Q: What does r²SCAN+rVV10 give for one Ne atom in a-Si3N4 (single-cell bottleneck in a ring containing 5 silicon and 5 nitrogen atoms, center-to-nearest-atom distance 1.69 Å in the pristine glass, closest approach 2.07 Å between Ne and N, evaluated at the transition state) (remark: a learned potential made the glass)?
A: The harmonic wavenumber of the guest with the glass held still (highest mode) is 580 cm-1 and the harmonic wavenumber of the guest with the glass held still (2nd highest mode) is 360 cm-1.

Q: What does r²SCAN+rVV10 give for one Xe atom in H-free a-SiO_xC_y with 9 at.% C (cell composition Si42C10O64) (single-cell bottleneck in a ring containing 9 silicon and 9 oxygen atoms, center-to-nearest-atom distance 2.46 Å in the pristine glass, closest approach 2.73 Å between Xe and O, evaluated at the transition state) (remark: the glass is a bond-switching model)?
A: The harmonic wavenumber of the guest with the glass held still (highest mode) is 140 cm-1 and the harmonic wavenumber of the guest with the glass held still (2nd highest mode) is 110 cm-1.

Q: What does r²SCAN+rVV10 give for one triplet O2 molecule in p-OSG (SiCOH) with 2 CH3 per 3 Si (cell composition Si27C18O45H54) (lowest-energy interstitial site of one cell, centre 3.1 Å from the nearest pristine host atom, shortest contact with the host O···H 2.83 Å, static configuration) (remark: the glass is a bond-switching model; the search can miss sites where the gas takes an electron or reacts)?
A: The harmonic wavenumber of the guest with the glass held still (highest mode) is 1640 cm-1, the harmonic wavenumber of the guest with the glass held still (2nd highest mode) is 80 cm-1, the harmonic wavenumber of the guest with the glass held still (3rd highest mode) is 60 cm-1, the harmonic wavenumber of the guest with the glass held still (4th highest mode) is 50 cm-1, the harmonic wavenumber of the guest with the glass held still (5th highest mode) is 40 cm-1 and the harmonic wavenumber of the guest with the glass held still (6th highest mode) is 40 cm-1.

Q: What does r²SCAN+rVV10 give for one N2 molecule in a-SiBCN (8 at.% H, Si28B24N54C8H10 supercell) (at one cell's bottleneck, in a ring of 8 Si, 3 B and 11 N atoms, centred 1.91 Å from the nearest atom of the undisturbed glass, closest contact N to H 2.21 Å, at the transition state) (remark: the glass is a bond-switching model; for the intact gas, which may also react with the glass)?
A: The harmonic wavenumber of the guest with the glass held still (highest mode) is 2470 cm-1, the harmonic wavenumber of the guest with the glass held still (2nd highest mode) is 330 cm-1, the harmonic wavenumber of the guest with the glass held still (3rd highest mode) is 270 cm-1, the harmonic wavenumber of the guest with the glass held still (4th highest mode) is 180 cm-1 and the harmonic wavenumber of the guest with the glass held still (5th highest mode) is 160 cm-1.

Task: estimate the r²SCAN+rVV10 result for one CO2 molecule in C96H54 model of a-C:H at 36 at% H (transition state at a single cell's bottleneck: centre to nearest atom of the empty glass 1.79 Å, shortest guest–glass separation O···H 1.90 Å) (remark: the glass is a bond-switching model; for the intact gas, which may also react with the glass).
Answer: harmonic wavenumber of the guest with the glass held still (highest mode) 2400 cm-1, harmonic wavenumber of the guest with the glass held still (2nd highest mode) 1350 cm-1, harmonic wavenumber of the guest with the glass held still (3rd highest mode) 600 cm-1, harmonic wavenumber of the guest with the glass held still (4th highest mode) 570 cm-1, harmonic wavenumber of the guest with the glass held still (5th highest mode) 340 cm-1 and harmonic wavenumber of the guest with the glass held still (6th highest mode) 200 cm-1

Q: What does r²SCAN+rVV10 give for one HCl molecule in a-SiO2 (lowest-energy interstitial site of one cell, centre 3.35 Å from the nearest pristine host atom, shortest contact with the host H···O 2.17 Å, static configuration) (remark: a learned potential made the glass)?
A: The harmonic wavenumber of the guest with the glass held still (highest mode) is 2820 cm-1, the harmonic wavenumber of the guest with the glass held still (2nd highest mode) is 340 cm-1, the harmonic wavenumber of the guest with the glass held still (3rd highest mode) is 270 cm-1, the harmonic wavenumber of the guest with the glass held still (4th highest mode) is 90 cm-1, the harmonic wavenumber of the guest with the glass held still (5th highest mode) is 70 cm-1 and the harmonic wavenumber of the guest with the glass held still (6th highest mode) is 40 cm-1.

Q: What does r²SCAN+rVV10 give for one Kr atom in amorphous SiO2 network averaging 1/6 OH group per Si atom (model stoichiometry Si36O75H6) (lowest-energy interstitial site of one cell, centre 3.26 Å from the nearest pristine host atom, shortest contact with the host Kr···O 3.29 Å, static configuration) (remark: the glass is a bond-switching model)?
A: The harmonic wavenumber of the guest with the glass held still (highest mode) is 50 cm-1, the harmonic wavenumber of the guest with the glass held still (2nd highest mode) is 50 cm-1 and the harmonic wavenumber of the guest with the glass held still (3rd highest mode) is 30 cm-1.

Q: What does r²SCAN+rVV10 give for one CO2 molecule in organosilicate glass (SiCOH) with CH3/Si = 1 (Si22C22O33H66 model) (transition state at a single cell's bottleneck: centre to nearest atom of the empty glass 1.13 Å, shortest guest–glass separation O···H 2.30 Å) (remark: the glass is a bond-switching model)?
A: The harmonic wavenumber of the guest with the glass held still (7th highest mode) is 130 cm-1 and the harmonic wavenumber of the guest with the glass held still (8th highest mode) is 90 cm-1.

Task: estimate the r²SCAN+rVV10 result for one H2O molecule in amorphous SiOₓ with x = 1.5 (modelled as Si44O66) (at one cell's bottleneck, in a ring of 6 Si and 6 O atoms, centred 2.13 Å from the nearest atom of the undisturbed glass, closest contact H to O 1.79 Å, at the transition state) (remark: the glass is a bond-switching model).
Answer: harmonic wavenumber of the guest with the glass held still (highest mode) 3810 cm-1, harmonic wavenumber of the guest with the glass held still (2nd highest mode) 3660 cm-1, harmonic wavenumber of the guest with the glass held still (3rd highest mode) 1610 cm-1, harmonic wavenumber of the guest with the glass held still (4th highest mode) 680 cm-1, harmonic wavenumber of the guest with the glass held still (5th highest mode) 410 cm-1 and harmonic wavenumber of the guest with the glass held still (6th highest mode) 390 cm-1

Task: estimate the r²SCAN+rVV10 result for one N2 molecule in sp²-bonded a-BN (lowest-energy interstitial site of one cell, centre 3.23 Å from the nearest pristine host atom, shortest contact with the host N···B 3.07 Å, static configuration) (remark: the glass is a bond-switching model; for the intact gas, which may also react with the glass).
Answer: harmonic wavenumber of the guest with the glass held still (highest mode) 2480 cm-1, harmonic wavenumber of the guest with the glass held still (2nd highest mode) 110 cm-1, harmonic wavenumber of the guest with the glass held still (3rd highest mode) 100 cm-1, harmonic wavenumber of the guest with the glass held still (4th highest mode) 80 cm-1, harmonic wavenumber of the guest with the glass held still (5th highest mode) 50 cm-1 and harmonic wavenumber of the guest with the glass held still (6th highest mode) 40 cm-1

Q: What does r²SCAN+rVV10 give for one CH4 molecule in Si32P4O74 supercell representing PSG with Si/P = 8 (transition state at a single cell's bottleneck: centre to nearest atom of the empty glass 2.08 Å, shortest guest–glass separation H···O 2.08 Å) (remark: the glass is a bond-switching model)?
A: The harmonic wavenumber of the guest with the glass held still (13th highest mode) is 230 cm-1 and the harmonic wavenumber of the guest with the glass held still (14th highest mode) is 180 cm-1.

Q: What does r²SCAN+rVV10 give for one NH3 molecule in amorphous silicon nitride with 20 at.% incorporated H (SiN:H, simulated as Si44N62H26) (lowest-energy interstitial site of one cell, centre 0.93 Å from the nearest pristine host atom, shortest contact with the host N···H 1.89 Å, static configuration) (remark: the glass is a bond-switching model; for the intact gas, which may also react with the glass; counted from a lower form of the glass)?
A: The harmonic wavenumber of the guest with the glass held still (7th highest mode) is 470 cm-1, the harmonic wavenumber of the guest with the glass held still (8th highest mode) is 410 cm-1, the harmonic wavenumber of the guest with the glass held still (9th highest mode) is 260 cm-1, the harmonic wavenumber of the guest with the glass held still (10th highest mode) is 230 cm-1, the harmonic wavenumber of the guest with the glass held still (11th highest mode) is 180 cm-1 and the harmonic wavenumber of the guest with the glass held still (12th highest mode) is 110 cm-1.